First-principles data

At the PET-OMat-S (machine-learned potential) level, ScHfSn (space group P4/nmm) shows a shear modulus (Hill average) of 33.18 GPa, a Young's modulus (Hill average) of 87.08 GPa, an elastic constant C11 of 95.69 GPa, an elastic constant C12 of 69.27 GPa, an elastic constant C13 of 52.24 GPa and an elastic constant C33 of 166.5 GPa. At the PET-OMat-S (machine-learned potential) level, orthorhombic Ba₂La₂SbAs (space group Cmcm, No. 63) shows a shear modulus (Hill average) of 15.30 GPa, a Young's modulus (Hill average) of 39.18 GPa, a highest zone-centre vibration of the computed cell of 115.9 cm⁻¹, an energy of mixing from BaLaSb and BaLaAs in the I4/mmm structure of 11.75 meV/atom, a Poisson's ratio (Hill average) of 0.280 and a longitudinal speed of sound in a polycrystal of 2.977 km/s.